Computed values

According to r2SCAN, Al-Zr divacancy in Al3Zr (Pm-3m) (remark: this method missed its lab check on diffusion in compounds) has an effective defect formation energy in the stoichiometric compound at 300 °C of 1.36 eV.
At the HSE06 on r2SCAN geometries level, the intrinsic stacking fault on (111) in InAs (F-43m) (with 2×10²⁰ free electrons per cm³) (remark: not checked against measurements; the cell has little or no gap) shows a planar fault energy of 28.8 mJ/m².